First-principles data

| Formula | Symmetry | Method | Shear modulus G [GPa] | Young's modulus [GPa] |
|---|---|---|---|---|
| orthorhombic Cr4CoAlB4 | Pmm2, orthorhombic | r²SCAN | 194 | 462 |
| triclinic Na2AgCr2O8 | P-1, triclinic | r2SCAN+U | 19 | 49 |
| mcbirneyite (copper(II) orthovanadate) | - | r2SCAN+U | 34 | 90 |
| cubic MgCu | Pm-3m, cubic | r²SCAN | 42 | 106 |
| tetragonal Co4IrGa8 | P4/mmm, tetragonal | r²SCAN | 70 | 178 |
| CrXeF6 | P21/c | r2SCAN+U+rVV10 | 9 | 22 |
| hexagonal HfTiMn3Si | P63mc, hexagonal | r²SCAN | 103 | 234 |
| Ac2O2Se | P63/mmc | r2SCAN+rVV10 | 44 | 114 |